First-principles data

Ce4ZnSe3 [Pm-3m] / r²SCAN+rVV10 / Zn magnetic moment: 0.04 μ_B
PdPt3Ag2 [P-3m1] / DFT (r2SCAN) / Pd magnetic moment: 0.41 μ_B
NbFeCo2 [P4/mmm] / DFT (r2SCAN) / Nb magnetic moment: 0.04 μ_B / Fe magnetic moment: 3.24 μ_B / Co magnetic moment: 1.73 μ_B
C8H12FeKN8 [C2/c] / r²SCAN+rVV10 / Fe magnetic moment: 0.87 μ_B
C15H16ClCuN3O2 [P-1] / r²SCAN+rVV10 / Cu magnetic moment: 0.64 μ_B / Cl magnetic moment: 0.05 μ_B
Na2CrPuSe4 [P2/m] / DFT (r2SCAN) / Cr magnetic moment: 3.18 μ_B / Pu magnetic moment: 4.74 μ_B
Y4CoAg3 [P4/mmm] / DFT (r2SCAN) / Co magnetic moment: 1.60 μ_B
Mn5Sb2 [Ibam] / DFT (r2SCAN) / Sb magnetic moment: -0.04 μ_B
Fe5Rh [Cmmm] / DFT (r2SCAN) / Rh magnetic moment: 0.93 μ_B
AmZr2F12 [C2/m] / DFT (r2SCAN) / Am magnetic moment: 4.57 μ_B
LiCu2MnCl6 [C2/c] / r²SCAN+U / Cu magnetic moment: -0.36 μ_B / Mn magnetic moment: 4.47 μ_B
CdIn2UCl8 [P2/m] / r²SCAN+U / U magnetic moment: 1.88 μ_B
MoCo5 [P-62m] / DFT (r2SCAN) / Mo magnetic moment: -0.44 μ_B
ordered Hf0.5Zr0.5Ag2 [P4/mmm] / DFT (r2SCAN) / Hf magnetic moment: -0.23 μ_B / Zr magnetic moment: 0.37 μ_B
TiRhZn4 [F-43m] / DFT (r2SCAN) / Ti magnetic moment: 0.88 μ_B / Rh magnetic moment: -0.05 μ_B
CoNiPd [I4mm] / DFT (r2SCAN) / Co magnetic moment: 2.11 μ_B / Ni magnetic moment: 0.84 μ_B / Pd magnetic moment: 0.29 μ_B
Y2MnAl3 [R-3m] / DFT (r2SCAN) / Y magnetic moment: -0.03 μ_B / Mn magnetic moment: 3.73 μ_B / Al magnetic moment: -0.05 μ_B
Na3MnCr3Se8 [R-3m] / DFT (r2SCAN) / Mn magnetic moment: 3.43 μ_B / Cr magnetic moment: 2.93 μ_B
Ni5IrCu2 [Immm] / DFT (r2SCAN) / Ir magnetic moment: 0.62 μ_B
VMnGaC [P-3m1] / DFT (r2SCAN) / Mn magnetic moment: 2.40 μ_B / Ga magnetic moment: -0.05 μ_B
TlGdP2Se6 [P21] / r²SCAN+rVV10 / Gd magnetic moment: 7.02 μ_B
Y3NiGa2 [Pnma] / DFT (r2SCAN) / Ni magnetic moment: -0.07 μ_B
Ra2LaPtO6 [Fm-3m] / DFT (r2SCAN) / Pt magnetic moment: 0.35 μ_B / O magnetic moment: 0.09 μ_B
Ba2CrTe3 [Pnma] / r²SCAN+rVV10 / Cr magnetic moment: 3.65 μ_B
Rb3KMn2Cl9 [P-3m1] / r²SCAN+U+rVV10 / Mn magnetic moment: 4.16 μ_B
Ba2La3NpN6 [C2/m] / DFT (r2SCAN) / Np magnetic moment: 1.39 μ_B
V3Ir4Al8 [Pm-3m] / DFT (r2SCAN) / V magnetic moment: 2.09 μ_B
FeNb4Te4 [Pbam] / r²SCAN+rVV10 / Fe magnetic moment: 1.80 μ_B
MoFeRh2 [I4/mmm] / DFT (r2SCAN) / Mo magnetic moment: -0.39 μ_B / Fe magnetic moment: 3.04 μ_B / Rh magnetic moment: 0.14 μ_B
CrNi14Ga [P4/mmm] / DFT (r2SCAN) / Cr magnetic moment: -2.63 μ_B
Co2Ni3Cu [P4/mmm] / DFT (r2SCAN) / Co magnetic moment: 2.00 μ_B
osmium oxypentafluoride (OsOF5) [Pna21] / r²SCAN+rVV10 / Os magnetic moment: 0.36 μ_B / O magnetic moment: -0.08 μ_B